Computed values

clean ruthenium (0001) surface, reaction Ru(tmm)(CO)3 → Ru(tmm)(CO)2* + CO* (Ru(tmm)(CO)3 = tricarbonyl(trimethylenemethane)ruthenium) at a full inhibitor layer of benzenethiol (bound by PhSH → C6H5* + S* + ½ H2; 1.9 per nm²), less one molecule per cell,, in-plane cell area 1.57 nm²; optB88-vdW//r²SCAN+rVV10 (remark: not checked against measurements); final-state energy with products adsorbed, relative to reactants at infinite separation -3.34 eV
the reaction CH3CH2OH* → CH3CH2O* + H* on Mo(110); optB88-vdW//rev-vdW-DF2 (remark: not checked against measurements); reaction energy with each species adsorbed separately -1.63 eV